Calculated properties

We ran BEEF-vdW on rev-vdW-DF2 geometries on an ordered monolayer of the thiol C10H5F17S (R-SH → RS* + H*, R = 1H,1H,2H,2H-perfluorodecyl, H* on a surface anion) on ZrO₂(001) (monoclinic, clean surface) (1-molecule cell, 3.73 molecules/nm²) (remark: not checked against measurements; the surface may rebuild to a lower form) and found that its average reaction energy per adsorbate (uncoated surface and gas as reference, negative = favourable) is -1.72 eV.

When an ordered monolayer of the thiol C12H26S (R-SH → RS* + H*, R = dodecyl, H* on a surface anion) on bare tetragonal SrTiO3(001), SrO-ended (3-molecule cell, 4.95 molecules/nm²) is calculated with r2SCAN+rVV10 on rev-vdW-DF2 geometries (remark: not checked against measurements; protons moved, so the layer isn't quite the equation's product), the average reaction energy per adsorbate (uncoated surface and gas as reference, negative = favourable) is -2.22 eV.

We ran hybrid DFT (HSE06) on the fluorine-germanium pair (F_C–Ge_Si) in 4H-SiC (lowest-energy configuration for each charge state) (remark: not checked against measurements) and found that its relaxation volume (charge state +1, electron reservoir at the VBM) is 6.6 Å3, its relaxation volume (charge state +1, electron reservoir at the CBM) is 7.0 Å3, its strain derivative of the defect formation energy, dE_f/dε, for biaxial tension in the (001) plane, q = +1, E_F at the VBM is -150 meV/%, its strain derivative of the defect formation energy for uniaxial stress along [100] (tensile strain positive), charge state +1, E_F at the VBM, minimum over defect orientations is -123 meV/% and its upper limit over orientations of the formation energy vs. tensile strain slope, uniaxial stress along [100], charge +1, Fermi energy at the valence band edge is 64 meV/%.

When a free-standing (110) nanofilm (thickness 2.94 nm) of tetragonal Mo1 Si2 in I4/mmm, tetragonal (13 atomic layers thick, top surface covered by an ordered fluorine overlayer at 5.6 atoms nm⁻²) is calculated with DFT (r2SCAN) (remark: not checked against measurements), the fluorine adsorption energy ΔE_ads per adatom (referenced to ½ F₂, negative if favorable, without zero-point correction) is -3.76 eV.

We ran DFT (LDA) on perovskite SrTiO₃ with 1 Sr replaced by Ca and 1 Ti by Zr in a supercell of 8 formula units (SG P1, 1 SQS cell, unstressed, pc axes a ≤ b ≤ c) (remark: not checked against measurements; the perovskite cell's tilts and polarity may come from its cation order) and found that its ⟨B–X–B⟩ angle (B = octahedral cation, X = bridging anion) is 164.6 ° and its maximum angular distortion of the unit cell from 90° is 0.1 °.

When thermal ALD of CuAl2 on Al/Cu-terminated θ-CuAl2(101) from [Cu(iPr-amd)]2, then Al(N(CH3)2)3, then H2 (doses: 10 Pa for 2 s then 100 Pa for 10 s then 100 Pa for 10 s, with 5 s purges, iPr-amd: N,N'-diisopropylacetamidinate) is calculated with a mean-field microkinetic model on RPBE//rev-vdW-DF2 (worse than guessing on published processes) (remark: this model missed its lab check; growth from the precursor alone may be false; the precursor already loosens a ligand as it lands; the model has no sink for the precursor's carbon, so any that stays limits growth; saturation is unsure, as dense layers rebuild the surface; self-limited growth, off the film's composition, with solid C favoured; not yet steady), the net number of Al atoms deposited per unit area per cycle at 200 °C is 0.0056 atoms/nm² and the net number of Cu atoms deposited per unit area per cycle at 200 °C is 0.61 atoms/nm².

When an O atom (bonded to 1 Ga and 3 Zn at 1.88 to 2.10 Å) in In-Ga-Zn oxide (amorphous, 1:3:6 metal atomic ratio) (melt-quench model no. 7, without defects) is calculated with DFT (r2SCAN) (remark: such values missed their lab check; a learned potential made the glass; the sign means little, as η is near 1), the ¹⁷O quadrupolar coupling constant C_Q is -1.85 MHz and the quadrupolar asymmetry parameter η_Q is 0.94.

We ran HISS + one-dimensional multiphonon theory with HSE06 coupling on Na on In's site in bixbyite In2O3 in Ia-3 (on the In site with 6 O neighbours at a mean 2.18 Å, net spin 1 μB at charge -1 and 0 μB at charge -2) (remark: one charge is never the lowest (negative U); the host also self-traps holes; from an extrapolated curve; near or past the s-wave limit, so it only shows fast capture; such values missed their lab check badly, and real capture can be far faster) and found that its direct multiphonon hole capture cross-section at 300 K, charge state -2 is 1.3e-13 cm².

We ran harmonic transition-state theory on RPBE//rev-vdW-DF2 on the reaction AlH3(N(CH3)3)* → AlH3* + N(CH3)3* on Ru(0001) precovered with 3.1 Me-amd per nm² (1.59 nm² cell, Me-amd: N,N'-dimethylacetamidinate) (remark: the barrier may be too high, as the path starts above the reactants' lowest state; may be too fast, as any rise to the separated fragments isn't counted; the reactant is unbound in this method, so this means little) and found that its log₁₀ of the forward rate constant k_f (s⁻¹) at 200 °C is 5.4, its log₁₀ of the forward rate constant k_f (s⁻¹) at 300 °C is 6.8 and its log₁₀ of the forward rate constant k_f (s⁻¹) at 400 °C is 7.8.

We ran ωB97M-V//ωB97X-D3(BJ) on gaseous RuO(CH3O)F3 and found that its ΔE_ST (triplet minus singlet) is 36.0 kJ/mol.

When the etch step Br2(g) → Br (on a further Ge and a further Ge) + Br (on a further H), with the surface's Ge-Ge and Ge-H parted, which frees HBr (the first reaction of Br2 near the Ge-Ge back bond of (*Ge)(*GeH)2GeH) on H-covered Ge(110) with one adatom bound to each topmost Ge (1.36 nm² supercell) is calculated with RPBE//r2SCAN+rVV10 (remark: r2SCAN+rVV10 missed its lab check on barriers; another bond may react more easily), the forward barrier from the adsorbed state is 0.71 eV, the E_TS (relative to separated reactants) is 0.66 eV and the reverse activation energy is 0.58 eV.

When the carbon-strontium pair (C_O–Sr_Hf) in monoclinic HfO₂ (charge -1, spin 1/2, on the O site with 3 Hf at a mean 2.08 Å, about C1 symmetry, nucleus: Sr with 6 O at 2.27 to 2.48 Å, part of the defect, 2.86 Å from the atom with the most spin) is calculated with PBEsol on HSE06 geometries, the electric quadrupole coupling constant of strontium-87 is 67.4 MHz and the Voronoi spin population of the atom is 0.004 electrons.

When an O atom (bonded to 3 In at 2.09 to 2.12 Å) in amorphous indium-zinc oxide (2:1 In:Zn) (melt-quench model no. 7, without defects) is calculated with HSE06 on r2SCAN geometries (remark: such values missed their lab check; a learned potential made the glass), the ¹⁷O quadrupolar coupling constant C_Q is 6.00 MHz.

We ran ωB97X-D3(BJ) on the transition state of the gas-phase abstraction Rh(EtCp)(cod) + H → Rh(cyclo[C(CH2CH2)CHCHCHCH])(cod) + H2 (doublet path; cod: 1,5-cyclooctadiene) and found that its unsigned imaginary frequency ν_i is 1358 cm^-1, its Σq_Hirshfeld (atoms of reactant 1) is 0.04 e and its net spin population on the first reactant fragment is 0.61.

When manganese incorporated on the zirconium sublattice in Hf1 O4 Zr1 in Cmmm, orthorhombic is calculated with hybrid DFT (HSE06) (remark: less sure for a partly filled d or f shell; a charge may not be stable; the carriers may be the host's own; the host's gap may be too narrow; this method missed its lab check), the (3+/2+) triple donor level above the valence band is 0.08 eV, the (3+/2+) triple donor level below the conduction band is 5.28 eV, the (2+/1+) double donor level above the valence band is 0.13 eV and the (2+/1+) double donor level below the conduction band is 5.23 eV.

When gaseous Si(CF3)3 (name: tris(trifluoromethyl)silicon) is calculated with binary-encounter-Bethe (BEB) theory on G0W0 levels//ωB97X-D3(BJ) (remark: this method missed its lab check), the maximum total EI cross section is 17.2 Å².

When 4-atom tin cluster on the (111) surface of iridium (most favorable stacked or standing-up configuration) is calculated with r2SCAN+rVV10, the shortest Sn-Sn bond length in the cluster is 2.94 Å, the d_min(Ir_surf) is 2.56 Å, the cluster net charge from Bader analysis is 1.69 e, the sum of the Hirshfeld spin moments of the cluster atoms is 0.0 μ_B and the cluster–substrate binding energy excluding the relaxation of the detached cluster (positive = bound) is 9.97 eV.

We ran HSE06 on r2SCAN geometries on a Zn atom (bonded to 4 O at 1.92 to 2.09 Å) in amorphous In-Zn oxide (In:Zn = 1:5) (defect-free, quenched sample 3) (remark: such values missed their lab check; a learned potential made the glass) and found that its ⁶⁷Zn NQCC (C_Q) is -21.8 MHz.

We ran harmonic transition-state theory on RPBE//rev-vdW-DF2 on ZrF₂(ads) → ZrF(ads) + F(ads) on clean Si-terminated ZrSi₂(021), axes c < a < b and found that its log₁₀ of the forward rate constant k_f (s⁻¹) at 200 °C is 5.6, its log₁₀ of the forward rate constant k_f (s⁻¹) at 300 °C is 6.8, its log₁₀ of the forward rate constant k_f (s⁻¹) at 400 °C is 7.7 and its lg(k_rev/s⁻¹) at 300 °C, site-normalised, unit coverages is 8.8.

We ran r2SCAN+rVV10 on MoCl₅ adsorption on the pristine TiN(111) slab with Ti termination (coverage 1.08 per nm², reacted: split into MoCl (on Ti) and 4 × Cl (on Ti), 4 Mo-Cl bonds opened) (remark: this method missed its lab check; the slab's magnetism is unchecked; the slab's magnetism is probably much exaggerated; other products may be lower) and found that its energy change on reactive adsorption of the gas-phase molecule (negative if exothermic) is -12.14 eV.

When a rearranged form of amorphous Si3N4 with F and NH, after adsorbing 5.2 HF per nm² (1.16 nm² cell) is calculated with r2SCAN+rVV10 (remark: a rebuilt layer, which a real surface needn't reach; from a provisional projection; one patch of a glass that a learned potential made), the bond-averaged ICOHP before surface treatment for the retained back bonds to nitrogen of a raised surface silicon atom binding 2 added F is -8.24 eV and the post-modification average ICOHP of the intact back-bonds to N from a raised surface Si coordinated to 2 added F is -9.09 eV.

When an O atom (bonded to 2 In and 1 Zn; 3.53 Å from the defect) at an O vacancy (charge +2; the missing O was bonded to 1 In and 3 Zn; nearest metals Zn at 2.1 Å, Zn at 2.3 Å, In at 2.6 Å, Zn at 2.9 Å and Zn at 2.9 Å) in amorphous indium-zinc oxide (1:2 In:Zn) is calculated with DFT (r2SCAN) (remark: not checked against measurements; a learned potential made the glass; without the cell's charged background, about 0.2 eV higher per unit of positive charge; with the core hole its sign may differ), the initial-state O 1s binding energy relative to the average for oxygen in the defect-free film is 0.06 eV and the initial-state contribution to the O 1s binding energy shift, referenced to the same atom with no defect present is 0.33 eV.

We ran PBE0-D3(BJ)//ωB97X-D3(BJ) on the gas-phase ligand exchange Ti(N(CH3)2)4 + SiH2I2 → Ti(N(CH3)2)3I + SiH2IN(CH3)2 (remark: not checked against measurements) and found that its heat of reaction ΔH at 298 K is -96.7 kJ/mol.

We ran DFT (r2SCAN) on the calcium-phosphorus pair (Ca_Ga–P_N) in Ga1 N1 (net magnetization 1 μB (q = +2), 0 μB (q = +1), metastable geometry for q = +2) (remark: it has rearranged away from the named sites; one charge is never the lowest (negative U); one charge would lose its carrier to a band; such values missed their lab check) and found that its ħΩ (charge +2, +2/+1 configuration coordinate) is 25 meV, its Franck–Condon relaxation energy in charge state +1 after a vertical transition from charge state +2 is 0.60 eV, its Huang–Rhys factor in charge state +1, starting from the geometry of charge state +2 is 16, its ħΩ (charge +1, +2/+1 configuration coordinate) is 32 meV and its full width at half maximum of the emission band at 0 K for electron capture at charge +2 is 0.42 eV.

When polar orthorhombic Hf₀.₅Zr₀.₅O₂ (S.G. 29, Pca21), 1.56% O site vacancies, uncompensated (lattice-matched to the polar phase's (111) plane under 0% biaxial strain, own minimum-energy orientation, cation disorder from a single Hf₁₆Zr₁₆O₆₃ SQS) is calculated with DFT-PBEsol (remark: not checked against measurements), the relative energy with respect to the ferroelectric Pca2_1 film is 0.0 meV per formula unit.

We ran DFT (r2SCAN) on N diffusion along the Σ11 [11̄0] symmetric tilt boundary with a (113) boundary plane in fcc Ag (remark: this method missed its lab check) and found that its E_m(N_i) along [11̄0] is 0.71 eV and its E_m(N_i) along [332̄] is 0.87 eV.

We ran DFT-PBEsol on the band of the Si-O stretch of OH bonded to Si (mixed with the motion of the slab's own bonds; 4 modes per cell) at the reacting site before the step O-H* + SiMe3(OMe) → O-SiMe2(OMe)* + CH4 on amorphous SiO₂ surface carrying 4.1 × 10¹⁴ OH/cm² (1.5 nm² supercell) (remark: not checked against measurements; one small patch, and a learned potential made the glass) and found that its IR band intensity per simulation cell (electric field along the surface normal) is 200 km/mol.

When MgZnO₂ (Pmc2₁) with 6.25% W substitution for Zn (1.3×10²¹ cm⁻³) (ordered alloy, periodic array of neutral dopants, at the undoped r2SCAN lattice, third-lowest competing form, site symmetry m) is calculated with DFT (r2SCAN) (remark: not checked against measurements), the energy relative to the lowest-energy form with site symmetry 1 is 0.36 eV, the mean radius R_1 of the first coordination shell of W is 2.032 Å, the shortest bond length around W is 1.906 Å, the max. W NN distance is 2.077 Å, the W off-center displacement is 0.36 Å and the total magnetization per dopant atom is 2.89 μ_B.

We ran r2SCAN+rVV10 on one triplet O2 molecule in silicon-rich amorphous SiN:H containing 13 at.% hydrogen (modeled as Si₅₂N₅₆H₁₆) (at rest in the lowest-energy site of one cell, centered 2.36 Å from the nearest atom of the pristine glass, shortest contact O–H 2.46 Å) (remark: the glass is a bond-switching model; the search can miss sites where the gas takes an electron or reacts) and found that its total Bader charge of the molecule is -0.08 e, its spin population on the molecule normalised to that of the free molecule is 0.97, its molecular bond distance d_mol is 1.229 Å, its displacement of the most displaced atom of the amorphous host is 0.14 Å and its deformation energy of the glass is 0.02 eV.

We ran r2SCAN+rVV10 on rev-vdW-DF2 geometries on an ordered monolayer of the amine C18H39N (R-NH2 → RNH2*, R = octadecyl) on bare (100) surface of ZrN (1-molecule cell, 3.18 molecules/nm²) (remark: not checked against measurements) and found that its average reaction energy per adsorbate (uncoated surface and gas as reference, negative = favourable) is -2.57 eV and its work function of the unfunctionalized surface is 2.28 eV.

When 1L NbOClI (NbOI₂ prototype) with alternating Cl and I bridges and Cl-bridged metal dimers (uniform P reversal, clamped lattice) is calculated with r2SCAN+rVV10 (remark: not checked against measurements), the energy barrier for polarization switching is 11.79 meV per 8-atom cell.

We ran HSE06-D3(BJ)//r2SCAN+rVV10 on the etch step (*Si)2SiBr2 → the surface without it + SiBr2(g) (SiBr2 leaving; once the site has reacted with 1 HBr) on Si(111), with one H on each top Si atom (1.15 nm² cell) (remark: r2SCAN+rVV10 missed its lab check on barriers; the saddle may be that of another motion) and found that its reaction barrier is 2.78 eV, its reverse activation energy relative to the adsorbed products is 0.20 eV and its overall E_a (max. rise from any state to a later one, incl. desorption) is 3.39 eV.